## CaAl2ZrO6 [R32]
SevenNet-l3i5 (machine-learned potential) results
lowest ω_opt(Γ) (< 0 if imaginary): -186.2 cm⁻¹

## Zn5Se2Te3 [I-4m2]
PET-OMat-S+D3(BJ) (machine-learned potential) results
lowest ω_opt(Γ) (< 0 if imaginary): 40.93 cm⁻¹